Calculations on a (100) slab of SrMg2Ag4 (space group I4/mmm) (10.7-Å-thick slab) with HSE06 (remark: doubtful) yield a density of states within about 0.2 eV of the Fermi level of 0.389 states/eV per atom.